Computed values

* ZnSr$_{2}$PAs (space group Cmc2$_{1}$), (110) face, 8.2-Å-thick slab: optB88-vdW (remark: doubtful: it includes the strain energy of another functional's geometry) surface energy per unit area 0.99 J/m^2
* PdIrHfSc (space group F$\bar{4}$3m), (110) face, 6.9-Å-thick slab: r2SCAN+SOC (remark: doubtful: it includes the strain energy of another functional's geometry) surface energy per unit area 1.57 J/m^2